We ran ωB97M-V//ωB97X-D3(BJ) on the gas-phase dissociative ionization e⁻ + ZrEtCl → ZrCl + C2H5⁺ + 2 e⁻ (remark: not checked against measurements; a ground state's spin is unsure) and found that its thermochemical onset at 0 K is 10.96 eV.

When the gas-phase DEA channel AlH(SiH3) + e⁻ → AlH⁻ + SiH3 is calculated with PBE0-D3(BJ)//ωB97X-D3(BJ) (remark: not checked against measurements), the thermochemical onset at 0 K is 1.35 eV.

We ran B2GP-PLYP-D3(BJ)//ωB97X-D3(BJ) on the gas-phase dissociative electron attachment e⁻ + Ir(dmae)2 → Ir(dmae) + dmae⁻ (dmae: 2-dimethylaminoethoxo) (remark: not checked against measurements) and found that its thermochemical onset at 0 K is 4.11 eV.

We ran PBE0-D3(BJ)//ωB97X-D3(BJ) on the gas-phase ion-pair formation e⁻ + AlH2(hmds) → AlH2⁺ + hmds⁻ + e⁻ (hmds: bis(trimethylsilyl)amido) (remark: not checked against measurements) and found that its thermochemical onset at 0 K is 9.36 eV.

We ran PBE0-D3(BJ)//ωB97X-D3(BJ) on the gas-phase dissociative electron attachment e⁻ + Cu(acac)(PH3) → Cu(PH3) + acac⁻ (acac: acetylacetonato) (remark: not checked against measurements) and found that its thermochemical onset at 0 K is 1.49 eV.

When the gas-phase dissociative ionization e⁻ + TeO2F → TeOF + O⁺ + 2 e⁻ is calculated with CCSD(T)//ωB97X-D3(BJ) (remark: not checked against measurements), the thermochemical onset at 0 K is 16.02 eV.

We ran PBE0-D3(BJ)//ωB97X-D3(BJ) on the gas-phase dissociative ionization e⁻ + In(dmp) → In⁺ + dmp + 2 e⁻ (dmp: 3-dimethylaminopropyl) (remark: not checked against measurements) and found that its thermochemical onset at 0 K is 8.20 eV.

When the gas-phase dissociative ionization e⁻ + hfac → CF3CCHC(O)CF3⁺ (rearranged) + O + 2 e⁻ (parent molecule: the neutral radical of the hexafluoroacetylacetonato ligand) is calculated with r2SCAN-D4//ωB97X-D3(BJ) (remark: not checked against measurements), the thermochemical onset at 0 K is 13.74 eV.

When the gas-phase dissociative electron attachment e⁻ + VO(OH)2 → V(OH)2⁻ + O is calculated with ωB97M-V//ωB97X-D3(BJ) (remark: not checked against measurements; unsure, as CCSD(T) disagrees; a ground state's spin is unsure; spin-contaminated), the thermochemical onset at 0 K is 5.46 eV.

When the gas-phase dissociative electron attachment e⁻ + TeCl(SMe) → TeCl⁻ + SMe is calculated with B2GP-PLYP-D3(BJ)//ωB97X-D3(BJ) (remark: not checked against measurements), the thermochemical onset at 0 K is -0.07 eV.

When the gas-phase dissociative electron attachment e⁻ + RuCpH(CO) → RuCp(CO) + H⁻ is calculated with ωB97M-V//ωB97X-D3(BJ) (remark: not checked against measurements), the thermochemical onset at 0 K is 2.22 eV.

When the gas-phase dissociative ionization e⁻ + ZnCl(OMe) → ZnCl + OCH3⁺ (rearranged) + 2 e⁻ is calculated with B2GP-PLYP-D3(BJ)//ωB97X-D3(BJ) (remark: not checked against measurements), the thermochemical onset at 0 K is 10.66 eV.

We ran PBE0-D3(BJ)//ωB97X-D3(BJ) on the polar dissociation of an isolated FeBr2(CO) molecule to FeBr2⁻ and CO⁺ by electron impact (remark: not checked against measurements) and found that its thermochemical onset at 0 K is 12.55 eV.

When the gas-phase dissociative ionization e⁻ + SiH2(OH) → SiH2 + OH⁺ + 2 e⁻ is calculated with PBE0-D3(BJ)//ωB97X-D3(BJ) (remark: not checked against measurements), the thermochemical onset at 0 K is 17.27 eV.

When the gas-phase dissociative ionization e⁻ + ZnClI → ZnCl⁺ + I + 2 e⁻ is calculated with B2GP-PLYP-D3(BJ)//ωB97X-D3(BJ) (remark: not checked against measurements), the thermochemical onset at 0 K is 12.14 eV.

When electron-impact cracking of GeF2(NH2) gas to GeF2⁺ + NH2 + 2e⁻ is calculated with CCSD(T)//ωB97X-D3(BJ) (remark: not checked against measurements), the thermochemical onset at 0 K is 12.94 eV.